Computed values

compound & symmetry & theory & result \\
\hline
LiAt·H$_2$O & Pmma & r²SCAN + spin-orbit coupling & magnitude of the valence-band spin splitting 0.00 meV; spin-splitting parameter α of the valence band 0.00 eV Å; spin-orbit-induced spin splitting in the conduction band 0.00 meV; linear spin-splitting coefficient of the conduction band 0.00 eV Å \\
CaP$_7$ & P2$_1$/c & r²SCAN + spin-orbit coupling & magnitude of the valence-band spin splitting 0.00 meV; spin-splitting parameter α of the valence band 0.00 eV Å; spin-orbit-induced spin splitting in the conduction band 0.00 meV; linear spin-splitting coefficient of the conduction band 0.00 eV Å \\
Fr$_2$GeP$_2$ & Ibam & r²SCAN + spin-orbit coupling & magnitude of the valence-band spin splitting 0.00 meV; spin-splitting parameter α of the valence band 0.00 eV Å; spin-orbit-induced spin splitting in the conduction band 0.00 meV; linear spin-splitting coefficient of the conduction band 0.00 eV Å \\
Cs$_3$Rb$_4$AgF$_8$ & C2/m & r²SCAN + spin-orbit coupling & magnitude of the valence-band spin splitting 0.00 meV; spin-splitting parameter α of the valence band 0.00 eV Å; spin-orbit-induced spin splitting in the conduction band 0.00 meV; linear spin-splitting coefficient of the conduction band 0.00 eV Å \\
C$_{14}$H$_8$Cl$_4$K$_2$O$_5$ & C2/c & r²SCAN + spin-orbit coupling & magnitude of the valence-band spin splitting 0.00 meV; spin-splitting parameter α of the valence band 0.00 eV Å; spin-orbit-induced spin splitting in the conduction band 0.00 meV; linear spin-splitting coefficient of the conduction band 0.00 eV Å \\
Sn(CH$_3$)$_2$(SCN)$_2$ & Pmmn & r²SCAN + spin-orbit coupling & magnitude of the valence-band spin splitting 0.00 meV; spin-splitting parameter α of the valence band 0.00 eV Å; spin-orbit-induced spin splitting in the conduction band 0.00 meV; linear spin-splitting coefficient of the conduction band 0.00 eV Å \\
Ba$_3$In$_2$MoO$_9$ & P$\bar{3}$m1 & r²SCAN + spin-orbit coupling & magnitude of the valence-band spin splitting 0.00 meV; spin-splitting parameter α of the valence band 0.00 eV Å; spin-orbit-induced spin splitting in the conduction band 0.00 meV; linear spin-splitting coefficient of the conduction band 0.00 eV Å \\
HfBaSi₂O₇ & No. 5 & r²SCAN + spin-orbit coupling & magnitude of the valence-band spin splitting 19 meV; spin-orbit-induced spin splitting in the conduction band 42 meV; linear spin-splitting coefficient of the conduction band 0.25 eV Å \\
Tl$_2$PbHfSe$_4$ & C2/c & r²SCAN + spin-orbit coupling & magnitude of the valence-band spin splitting 0.00 meV; spin-splitting parameter α of the valence band 0.00 eV Å; spin-orbit-induced spin splitting in the conduction band 0.00 meV; linear spin-splitting coefficient of the conduction band 0.00 eV Å \\
Cs$_2$Ni$_3$S$_4$ & P6$_3$/mmc & r²SCAN + spin-orbit coupling & magnitude of the valence-band spin splitting 0.00 meV; spin-splitting parameter α of the valence band 0.00 eV Å; spin-orbit-induced spin splitting in the conduction band 0.00 meV; linear spin-splitting coefficient of the conduction band 0.00 eV Å \\
SrSnBr$_4$ & C2/m & r²SCAN + spin-orbit coupling & magnitude of the valence-band spin splitting 0.00 meV; spin-splitting parameter α of the valence band 0.00 eV Å; spin-orbit-induced spin splitting in the conduction band 0.00 meV; linear spin-splitting coefficient of the conduction band 0.00 eV Å \\
RbNaHfBr$_6$ & P$\bar{3}$1c & r²SCAN + spin-orbit coupling & magnitude of the valence-band spin splitting 0.00 meV; spin-splitting parameter α of the valence band 0.00 eV Å; spin-orbit-induced spin splitting in the conduction band 0.00 meV; linear spin-splitting coefficient of the conduction band 0.00 eV Å \\
K$_2$PdC$_2$ & P$\bar{3}$m1 & r²SCAN + spin-orbit coupling & magnitude of the valence-band spin splitting 0.00 meV; spin-splitting parameter α of the valence band 0.00 eV Å; spin-orbit-induced spin splitting in the conduction band 0.00 meV; linear spin-splitting coefficient of the conduction band 0.00 eV Å \\
Cs2KLaBr6 & P21/c & r²SCAN + spin-orbit coupling & magnitude of the valence-band spin splitting 0.00 meV; spin-splitting parameter α of the valence band 0.00 eV Å; spin-orbit-induced spin splitting in the conduction band 0.00 meV; linear spin-splitting coefficient of the conduction band 0.00 eV Å \\
RbNa$_2$Sn$_2$Br$_7$ & Imm2 & r²SCAN + spin-orbit coupling & magnitude of the valence-band spin splitting 5 meV; spin-orbit-induced spin splitting in the conduction band 30 meV; linear spin-splitting coefficient of the conduction band 1.0 eV Å \\
LiNb$_3$O$_8$ & P2$_1$/c & r²SCAN + spin-orbit coupling & magnitude of the valence-band spin splitting 0.00 meV; spin-splitting parameter α of the valence band 0.00 eV Å; spin-orbit-induced spin splitting in the conduction band 0.00 meV; linear spin-splitting coefficient of the conduction band 0.00 eV Å \\